| Formula | Space group | Case | Method | Unit cell dimension a [Å] | Lattice parameter c [Å] | Density ρ [g cm⁻³] | Mean nearest-neighbor separation [Å] | Shortest S–X distance (X in the first shell) [Å] | Maximum first-shell S–neighbour separation r$_{max}$ [Å] |
|---|---|---|---|---|---|---|---|---|---|
| PbSSeZn | P3m1, no. 156 | at 2 GPa | DFT-PBE | 4.060 | 23.29 | 5.750 | 2.536 | 2.394 | 3.028 |